{"formula": "gaseous Y(OH)3", "case": "name: trihydroxoyttrium", "xc": "ωB97M-V//ωB97X-D3(BJ)", "remark": "a structure keeps a stray imaginary mode", "Y 5s character of the excess-electron orbital in the relaxed anion [%]": 44, "Y 4d character of the excess-electron orbital in the relaxed anion [%]": 15, "share of the attached electron's orbital in the relaxed anion not accounted for by the isolated atoms' occupied shells [%]": 39, "r_rms of the extra electron's orbital in the relaxed anion [Å]": 3.2}
{"formula": "gaseous Y(OMe)3", "case": "name: trimethoxoyttrium", "xc": "ωB97M-V//ωB97X-D3(BJ)", "Y 5s character of the excess-electron orbital in the relaxed anion [%]": 44, "Y 4d character of the excess-electron orbital in the relaxed anion [%]": 18, "share of the attached electron's orbital in the relaxed anion not accounted for by the isolated atoms' occupied shells [%]": 34, "r_rms of the extra electron's orbital in the relaxed anion [Å]": 2.9}